Computed values

At the GGA-PBEsol level, Ta2RuRhCo2Al2 (P-4m2) shows a density of states within about 0.4 eV of the Fermi level of 0.698 states/eV per atom, a spin polarisation near the Fermi level of 16.37 % and a largest spin moment on one atom of 0.831 μB.